RPBE//rev-vdW-DF2 run on ring-opening reaction of cyclo[CCHCHCHCCHCHCH]* to adsorbed CHCHCCHCHCHCCH over Rh(100) (remark: not checked against measurements) finished: ΔE_rxn (species adsorbed separately) = -1.23 eV